DFT results

BEEF-vdW on rescaled rev-vdW-DF2 geometries run on In in place of one Al atom in the top plane of the Al-terminated NiAl(100) surface (remark: the same calculation in rev-vdW-DF2 missed its lab check on pure metals; the clean slab may be magnetic; run without spin, though it may be magnetic) finished: In-on-Al defect formation energy E_f (chemical potentials: gas-phase InH3 − 3/2 H2 for In, elemental solid for Al) = -2.02 eV